monoclinic Ga$_2$O$_3$, substitutional As on the Ga site (As$_{\mathrm{Ga}}$), octahedral Ga site, charge +2 by hybrid DFT (HSE06) -> distance between As and its 2 nearest O neighbours 1.82 Å, As–O stretching force constant for the 2 nearest O neighbors 9.6 eV/Å², 3rd shortest As–O interatomic distance 1.84 Å, k$_{stretch}$(As–O) for the 3rd nearest O 8.1 eV/Å², 4th shortest As–O interatomic distance 1.86 Å, spring constant along the line from arsenic to the 4th closest oxygen atom 6.8 eV/Å²